| crystal | space group | system | theory | remark | result |
|---|---|---|---|---|---|
| Ba₂₄HgHf₅O₃₄(O₂) | P1 | (110) face | r2SCAN | - | surface formation energy 0.7 J/m² |
| La6GeTe7 | P21 | (102) surface | RPBE | - | DFT (RPBE) adsorption energy for H* -0.18 eV |
| Ca4Cd2As2Se3 | P-3m1 | (01-12) surface | r2SCAN+rVV10 | - | surface formation energy 0.7 J/m² |
| (213̄0)-oriented AgCuGa₂O₄ surface | P6̄m2 | - | r2SCAN | - | surface formation energy 1.1 J/m² |
| ordered In₀.₅Al₀.₅As | Pca2₁ | - | HSE06 | - | calculated direct band gap 1.60 eV; calculated Eg^SOC 1.49 eV |
| Ca₁₀(CO₃)(PO₄)₆ | P1 | - | r2SCAN | - | bulk modulus K 87 GPa |
| K₅Pt₂Au(HSO₃)₂(SO₃)₂Cl₄ | P1 | - | r2SCAN | - | total magnetic moment per atom 0.0 μB per atom |
| (101̄4)-oriented Fe₁₅Co₁₂Cu₂Ga₃ surface | R3̄m | - | r2SCAN | - | adsorption energy E_ads of H at the r2SCAN level -0.69 eV; adsorption energy E_ads of N at the r2SCAN level -0.88 eV; difference in adsorption energies (H minus N) at the r²SCAN level 0.19 eV |
| Y₂Sn(CN₂)₄ | P2₁/m | - | r2SCAN | - | formation enthalpy -0.6 eV/atom |
| Cd₂BeO₃ | Cmc2₁ | - | HSE06 | - | calculated VBM–CBM gap 2.1 eV |
| Ag₃TaO₄ | C2/c | - | HSE06 | - | calculated VBM–CBM gap 2.7 eV |
| ZnSCl₂ | C2 | - | PBE0 | - | formation enthalpy -1.0 eV/atom |
| Ba3O(CO4) | I4/mcm | - | r2SCAN | - | total magnetic moment per atom 0.0 μB per atom |
| (010)-oriented Sr₃SnSeS₃ surface | Pmn2₁ | - | r2SCAN | - | surface formation energy 0.2 J/m² |
| Lu3Cu3Sb4 | I-43d | - | r2SCAN | - | ρ 9.45 g/cm³; energy above the lowest-energy combination of other phases 18 meV atom⁻¹; cohesive energy per atom 4.18 eV/atom |
| HfTa₂O₇ | Pnma | - | r2SCAN | - | total magnetic moment per atom 0.0 μB per atom |
| Ni2Pt7 | I4/mmm | (103) surface | r2SCAN | - | E_vac − EF 5.2 eV |
| Zr5Ta3N11 | Cm | - | r2SCAN | - | total magnetic moment per atom 0.0 μB per atom |
| Y₂Zr₅O₁₃ | P1̄ | - | HSE06 | - | calculated direct band gap 5.64 eV; calculated Eg^SOC 5.57 eV |
| Al₁₂O₁₇ | P6₃mc | - | HSE06 | - | calculated direct band gap 4.21 eV |
| (100)-oriented Cr₂TiO₈ surface | P2₁3 | - | r2SCAN+rVV10 | - | semilocal EA 6.97 eV; depth of the valence band maximum below the vacuum level in semilocal DFT 9.18 eV |
| AlW₃Te₆ | Imm2 | - | r2SCAN+rVV10 | - | total magnetic moment per atom 0.0 μB per atom |
| Ag₂MgSn₂Cl₈ | C2/m | - | a search for surface states (r2SCAN+rVV10) | may differ on a face or cut of like energy | calculated extent of unoccupied surface states into the band gap 0.00 eV; calculated extent of occupied surface states into the band gap 0.08 eV; calculated energy range of the band gap covered by surface states 0.08 eV |
| Nb₂Ge | I4/mcm | - | r2SCAN | - | total magnetic moment per atom 0.0 μB per atom |